formula	space group	case	theory	remark	result
Mg3Pb3SSe5	P3m1, #156	+1.5% shear strain between [0001] and [1-100]	PBEsol	-	energy relative to the unstrained cell 0.709 meV/atom; shear stress 0.638 GPa
Sn2MgSrSe4	Cmmm, #65	+1.5% biaxial strain in the (100) plane	PET-OMAD-S (machine-learned potential)	-	energy relative to the unstrained cell 3.493 meV/atom; mean in-plane stress, positive in tension 1.420 GPa
Rb2SiSb2	Ibam, #72	+1% biaxial strain in the (010) plane, other dimensions held	r²SCAN+D3(BJ)-ATM	-	energy relative to the unstrained cell 1.233 meV/atom; mean in-plane stress, positive in tension 0.499 GPa
TiMo2Se6	P3m1	+3.6% shear strain between [1-100] and [11-20]	rev-vdW-DF2	-	energy relative to the unstrained cell 4.404 meV/atom; shear stress 1.921 GPa
Hg6S4SeTe	P3m1, #156	-2% uniaxial strain along [11-20]	r2SCAN	-	energy relative to the unstrained cell 1.244 meV/atom; uniaxial stress, positive in tension -0.757 GPa
CdO	Fm-3m	-1.6% biaxial strain in the (001) plane	PET-OMat-S (machine-learned potential)	-	energy relative to the unstrained cell 4.009 meV/atom; mean in-plane stress, positive in tension -3.014 GPa
α′-gallium sesquisulfide	Cc, #9	+3.6% biaxial strain in the (001) plane	PET-OMat-S (machine-learned potential)	-	energy relative to the unstrained cell 10.03 meV/atom; mean in-plane stress, positive in tension 1.950 GPa
CF5NS2	P-1, #2	+2% biaxial strain in the (100) plane, other dimensions held	rev-vdW-DF2	-	energy relative to the unstrained cell 0.550 meV/atom; mean in-plane stress, positive in tension 0.348 GPa
scheelite-type LuVO4	I41/a	-3.6% biaxial strain in the (110) plane, other dimensions held	PBEsol	-	energy relative to the unstrained cell 35.70 meV/atom; mean in-plane stress, positive in tension -14.56 GPa
LiCo2Zr2	Immm, #71	-2% uniaxial strain along [010]	PBEsol	-	energy relative to the unstrained cell 3.040 meV/atom; uniaxial stress, positive in tension -2.958 GPa
ordered Mo1.5W1.5Si	R32, #155	-1% biaxial strain in the (0001) plane	r2SCAN	-	energy relative to the unstrained cell 4.440 meV/atom; mean in-plane stress, positive in tension -4.900 GPa
PdLa4O7	C2/m, #12	-4.5% uniaxial strain along [100]	MACE-MPA-0+D3(BJ) (machine-learned potential)	-	energy relative to the unstrained cell 14.96 meV/atom; uniaxial stress, positive in tension -6.875 GPa
cubic perovskite strontium metasilicate	-	-0.5% biaxial strain in the (001) plane	rigid-ion Morse (force field)	-	energy relative to the unstrained cell 0.258 meV/atom; mean in-plane stress, positive in tension -0.796 GPa
BiBa3As4	Immm, #71	+2.25% uniaxial strain along [001]	HISS	-	energy relative to the unstrained cell 2.650 meV/atom; uniaxial stress, positive in tension 1.134 GPa
CuIr3Zr2Si4	P-4m2, #115	+3% biaxial strain in the (001) plane	HSE06	doubtful	energy relative to the unstrained cell 12.77 meV/atom
Ta2O5 (tantalum(V) oxide)	C2/m, #12	+1.5% shear strain between [001] and [010]	PET-OMat-S (machine-learned potential)	-	energy relative to the unstrained cell 0.266 meV/atom; shear stress 0.331 GPa